Computed values

When Li$_{6}$O$_{2}$ClBr (space group P4/mmm) ((001)-plane biaxial strain: +2%, cell clamped out of plane) is calculated with LDA, the lowest optical phonon frequency at Γ (imaginary shown as negative) is 107.2 cm^-1.
We ran PET-OMat-S (machine-learned potential) on Ni2InSb (space group P21) (remark: doubtful: it relaxed to a cell whose proportions differ from the given one's by over 8%) and found that its lowest optical phonon frequency at Γ (imaginary shown as negative) is 46.87 cm^-1.